DFT results

When gaseous Ru(CO)4(NCMe)⁺ (doublet, cation of: (acetonitrile)tetracarbonylruthenium) is calculated with ωB97X-D3(BJ), the shortest Ru–C bond length (central atom to ligand) is 1.927 angstrom, the longest Ru(center)–C(ligand) distance is 1.991 angstrom, the internuclear separation R(Ru–N) is 2.092 angstrom, the smallest angle subtended at ruthenium by two bonded carbon atoms is 90 degrees, the θ_max(C–Ru–C) is 169 degrees and the θ_min(C–Ru–N) is 89 degrees.
We ran PBE0-D3(BJ)//ωB97X-D3(BJ) on the gas-phase dissociative ionization e⁻ + Mo(allyl)(CO) → Mo(CO) + allyl⁺ + 2 e⁻ (remark: not checked against measurements; a ground state's spin is unsure) and found that its 0 K thermochemical limit for the reaction is 11.05 eV.
When OH⁻-induced rupture of the Si–Br bond of SiH₃-Br in aqueous media (extra explicit H2O: 3, etchant: 1 mol/L, pathway: direct, no adduct) is calculated with ωB97M-V/C-PCM//B3LYP-D4 (remark: this method missed its lab check), the Gibbs free energy of association of the separated reactants into the reactant complex at 25 °C is 33.0 kJ/mol and the product-complex free energy at 25 °C, referenced to the free reactants is -122.9 kJ/mol.
We ran r²SCAN+rVV10 on the reaction Cl* + H* → HCl(g) (recombinative desorption) at neighbouring atoms of two dimers in one row (Si-Cl and Si-H) on H-passivated Si(001)-2×1, except at the reaction site, with a single subsurface Ge atom just below that site (A = 2.36 nm² per surface cell) and found that its R(Cl-H) in the transition-state geometry, new bond is 1.35 angstrom, its d(Si–H) at the TS (bond cleaved) is 2.19 angstrom, its d(Si–Cl) at the TS (bond cleaved) is 3.37 angstrom and its lower bound on ν_imag at the transition state is 107 cm-1.